PBEsol predicts that a (11-20)-oriented surface of ordered CrW0.5Mo0.5N2 (P-6m2, No. 187) (7.0 Å slab) (remark: doubtful) has an average nearest-neighbor distance ⟨d_NN⟩ of 1.974 angstrom, an extent of the slab's atomic coordinates along the surface normal of 5.568 angstrom and a minimum interatomic distance of 1.917 angstrom.

PBEsol predicts that a (110)-oriented surface of Bi2SnHg (Fm-3m, No. 225) (8.1 Å slab) has an E_surf of 0.3 J/m^2.

MVS predicts that Ga3Zn8Sr3 (P-1, No. 2) has a DOS within ~0.4 eV of E_F of 0.366 states/eV per atom.

PBEsol predicts that Bi2MnMgS4Br2 (C2/m, No. 12) (remark: not the ground state; without LO-TO splitting) has a highest optical phonon frequency at Γ of 314 cm⁻¹.

r2SCAN+SOC predicts that a (110)-oriented surface of ZrHf2Mg (P4mm, No. 99) (6.6 Å slab) has a DOS within ~0.2 eV of E_F of 1.257 states/eV per atom.

r²SCAN gives ordered Mg1.5Cd0.5TaPd9 (I4mm, No. 107) a DOS within ~0.4 eV of E_F of 0.648 states/eV per atom and a mixing energy relative to Mg2TaPd9 and Cd2TaPd9 in the P4/mmm structure of 0.910 meV/atom.

optPBE-vdW gives a neutral S vacancy in BaCu3S3 (R-3) (28-atom cell, from the pure elements) (remark: doubtful: it includes the strain energy of another functional's geometry) an energy of formation of 1.8 eV.

rev-vdW-DF2 gives W4Ta2PS9Se2 (P1, No. 1) (intermediate defect pair) (remark: doubtful: it includes the strain energy of another functional's geometry) a pair interaction energy E_int (negative values indicate attraction) of 0.004 eV.

PET-OMAD-S (machine-learned potential) gives the (110) surface of Au2Al (Fm-3m) (8.5 Å film) an E_surf of 0.9 J/m^2.

TM predicts that a neutral carbon vacancy defect in In2Ni6C (Fm-3m, No. 225) (vs. pure elements, 36 atoms/cell) (remark: doubtful: it includes the strain energy of another functional's geometry) has an energy of formation of 0.6 eV.

PBEsol gives ordered PbS0.6Se0.4 (C2/m, No. 12) a volume of 27 Å³/atom.

PBEsol predicts that a (001) slab of Sn2In (ca. 7 Å thick) has a vacuum work function of 4.0 eV.

BLYP gives a (001)-oriented surface of Ag3Au (Cmcm, No. 63) (4.7 Å slab) a DOS within ~0.2 eV of E_F of 0.282 states/eV per atom.

r²SCAN predicts that IrRuCa2O6 (C2/m, No. 12) has a volume of 11 Å³/atom.

r²SCAN gives a (100)-oriented surface of Ti5Te (Cmmm, No. 65) (4.0 Å slab) a vacuum work function of 3.8 eV.

PBEsol gives a (100) slab of Cu8Au2Ge (ca. 13 Å thick, in the ordered crystal's own setting) a DOS within ~0.2 eV of E_F of 0.354 states/eV per atom.